Compound  System  Method  Remark  Result
gaseous [MgPh2]2  -  PBE0-D3(BJ)  -  shortest Mg-C distance, centre to ligand 2.079 Å; longest magnesium-carbon distance from centre to ligand 2.291 Å; IAO partial charge of the central Mg atom 1.45 e; Bader charge of the central Mg atom 1.62 e; r(M···M) between the two central atoms 2.847 Å
m-HfO2  boron interstitial, total magnetic moment 0 μB for q = +3 and 1 μB for q = +2, metastable configuration at q = +2  HSE06 + one-dimensional multiphonon theory  one charge is never the lowest (negative U); from an extrapolated curve; near or past the s-wave limit, so it only shows fast capture; such values missed their lab check badly, and real capture can be far faster  direct nonradiative multiphonon electron capture cross section at T = 300 K, initial charge state +3 1.4e-12 cm²; direct nonradiative multiphonon electron capture cross section at T = 150 K, initial charge state +3 3e-12 cm²; direct nonradiative multiphonon electron capture cross section at T = 450 K, initial charge state +3 8.4e-13 cm²; electron capture coefficient C_n at 300 K by direct multiphonon capture, initial charge state +3 1.3e-05 cm³/s; thermal activation energy of σ_n near 300 K, electron capture at q = +3 -0.03 eV